With r²SCAN+rVV10, we obtain for NdTh in #166 an average volume per atom of 32.9 Å³ per atom.